[the study of a defect (r2SCAN, against HSE06's band edges)] monoclinic zinc diphosphide, interstitial Fe atom: formation energy of the defect with the Fermi level at mid-gap, under growth conditions that favour it = 2.59 eV, formation energy of the interstitial with the Fermi level at midgap, referenced to the pure element = 2.08 eV
[the study of a defect (r2SCAN, against HSE06's band edges)] AgHg2AlS4 (I-42m), Al-site Fe: formation energy of the defect with the Fermi level at mid-gap, under growth conditions that favour it = 0.27 eV
[the study of a defect (r2SCAN+rVV10, against HSE06's band edges)] ordered Mg0.75Zn0.25Te (P-43m), Te-site Sn: formation energy of the defect with the Fermi level at mid-gap, under growth conditions that favour it = 2.43 eV
[the study of a defect (r2SCAN, against HSE06's band edges)] monoclinic ZrO2 (P21/c), Ni on Zr's site: formation energy of the defect with the Fermi level at mid-gap, under growth conditions that favour it = 1.10 eV